First-principles data

formula; space group; system; method; result
NixFe1−xTiO3 (x = 0.75); R-3; randomly substituted solid solution; r²SCAN+U; "ΔH_mix 1.9 meV/atom; alloy interaction parameter 0.052 eV per shared site; density ρ 4.99 g/cm³; relative volume deviation from Vegard's law 0.0 %"
Cu2Cd0.875Zn0.125GeS4; Pmn21; random alloy; r²SCAN; "ΔH_mix 1.5 meV/atom; alloy interaction parameter 0.110 eV per shared site; density ρ 4.59 g/cm³; relative volume deviation from Vegard's law 0.0 %"
YVxCo1−xO3 (x = 0.75); Pnma; randomly substituted solid solution; r²SCAN+U; "ΔH_mix -31.8 meV/atom; alloy interaction parameter -0.847 eV per shared site; net spin moment m_s 0.37 μ_B/atom; density ρ 5.63 g/cm³; relative volume deviation from Vegard's law 1.6 %"
YxSc1−xVO4 (x = 0.65); I41/a; randomly substituted solid solution; r²SCAN; "ΔH_mix 8.3 meV/atom; alloy interaction parameter 0.220 eV per shared site; density ρ 4.61 g/cm³; relative volume deviation from Vegard's law 0.1 %"
CaMoxMn1−xO3 (x = 0.75); Pnma; randomly substituted solid solution; r²SCAN+U; "ΔH_mix -19.3 meV/atom; alloy interaction parameter -0.514 eV per shared site; density ρ 4.86 g/cm³; relative volume deviation from Vegard's law 2.9 %"
TixZr1−xO2 (x = 0.875); Pbca; randomly substituted solid solution; r²SCAN; "ΔH_mix 10.8 meV/atom; alloy interaction parameter 0.297 eV per shared site; density ρ 4.27 g/cm³; relative volume deviation from Vegard's law 0.1 %"
(InxGd1−x)2O3 (x = 0.375); Ia-3; randomly substituted solid solution; r²SCAN; "ΔH_mix 45.8 meV/atom; alloy interaction parameter 0.489 eV per shared site; density ρ 7.44 g/cm³; relative volume deviation from Vegard's law 0.3 %"
HgSe1−xTex (x = 0.119); P3221; randomly substituted solid solution; r²SCAN+rVV10; "ΔH_mix 4.3 meV/atom; alloy interaction parameter 0.082 eV per shared site; density ρ 8.86 g/cm³; relative volume deviation from Vegard's law 0.3 %"
CaSn0.125Zr0.875O3; Pnma; random alloy; r²SCAN; "ΔH_mix -1.5 meV/atom; alloy interaction parameter -0.070 eV per shared site; density ρ 4.73 g/cm³; relative volume deviation from Vegard's law 0.0 %"
(BixSb1−x)2Te3 (x = 0.9); R-3m; randomly substituted solid solution; r²SCAN+rVV10; "ΔH_mix 0.5 meV/atom; alloy interaction parameter 0.013 eV per shared site; density ρ 7.48 g/cm³; relative volume deviation from Vegard's law -0.1 %"
Hf2Si0.5Ni0.5; I4/mcm; randomly substituted solid solution; r²SCAN; "ΔH_mix 44.8 meV/atom; alloy interaction parameter 0.537 eV per shared site; net spin moment m_s 0.00 μ_B/atom; density ρ 12.15 g/cm³; relative volume deviation from Vegard's law 0.6 %"
(AgxCu1−x)2CdSiS4 (x = 0.75); Pmn21; randomly substituted solid solution; r²SCAN; "ΔH_mix 7.8 meV/atom; alloy interaction parameter 0.167 eV per shared site; density ρ 4.48 g/cm³; relative volume deviation from Vegard's law -0.2 %"
GdTi0.875Sc0.125O3; Pnma; random alloy; r²SCAN+U; "ΔH_mix 1.6 meV/atom; alloy interaction parameter 0.074 eV per shared site; net spin moment m_s 1.22 μ_B/atom; density ρ 7.03 g/cm³; relative volume deviation from Vegard's law 0.0 %"
YN1−xSx (x = 0.767); Fm-3m; randomly substituted solid solution; r²SCAN; "ΔH_mix 50.9 meV/atom; alloy interaction parameter 0.569 eV per shared site; density ρ 4.93 g/cm³; relative volume deviation from Vegard's law 1.1 %"
(FexRh1−x)2O3 (x = 0.75); R-3c; randomly substituted solid solution; r²SCAN+U; "ΔH_mix 17.3 meV/atom; alloy interaction parameter 0.231 eV per shared site; density ρ 5.92 g/cm³; relative volume deviation from Vegard's law 0.3 %"
(SbxRh1−x)2Te3 (x = 0.75); R-3m; randomly substituted solid solution; r²SCAN+rVV10; "ΔH_mix 4.5 meV/atom; alloy interaction parameter 0.060 eV per shared site; net spin moment m_s 0.00 μ_B/atom; density ρ 6.72 g/cm³; relative volume deviation from Vegard's law 1.4 %"
RuSi1−xHfx (x = 0.267); Pm-3m; randomly substituted solid solution; r²SCAN; "ΔH_mix 5.6 meV/atom; alloy interaction parameter 0.057 eV per shared site; density ρ 10.38 g/cm³; relative volume deviation from Vegard's law 0.5 %"
BPxAs1−xO4 (x = 0.476); I-4; randomly substituted solid solution; r²SCAN; "ΔH_mix 2.9 meV/atom; alloy interaction parameter 0.069 eV per shared site; density ρ 3.25 g/cm³; relative volume deviation from Vegard's law 0.0 %"
ZrxTh1−xGe2 (x = 0.25); Cmcm; randomly substituted solid solution; r²SCAN; "ΔH_mix 40.9 meV/atom; alloy interaction parameter 0.654 eV per shared site; density ρ 8.47 g/cm³; relative volume deviation from Vegard's law 0.8 %"
GaxIn1−xTaO4 (x = 0.5); P2/c; randomly substituted solid solution; r²SCAN; "ΔH_mix 14.5 meV/atom; alloy interaction parameter 0.348 eV per shared site; density ρ 8.23 g/cm³; relative volume deviation from Vegard's law 0.1 %"
ZnSixGe1−xN2 (x = 0.5); Pna21; randomly substituted solid solution; r²SCAN; "ΔH_mix 6.9 meV/atom; alloy interaction parameter 0.110 eV per shared site; density ρ 5.53 g/cm³; relative volume deviation from Vegard's law 0.0 %"
MoxV1−xB (x = 0.5); Cmcm; randomly substituted solid solution; r²SCAN; "ΔH_mix -7.5 meV/atom; alloy interaction parameter -0.060 eV per shared site; density ρ 7.24 g/cm³; relative volume deviation from Vegard's law 0.5 %"
As1.917Ni0.083Se3; P21/c; random alloy; r²SCAN+rVV10; "ΔH_mix 20.0 meV/atom; alloy interaction parameter 1.253 eV per shared site; net spin moment m_s 0.02 μ_B/atom; density ρ 4.98 g/cm³; relative volume deviation from Vegard's law -0.4 %"
GaTe1−xSx (x = 0.75); P63/mmc; randomly substituted solid solution; r²SCAN+rVV10; "ΔH_mix 28.4 meV/atom; alloy interaction parameter 0.303 eV per shared site; density ρ 4.32 g/cm³; relative volume deviation from Vegard's law 2.3 %"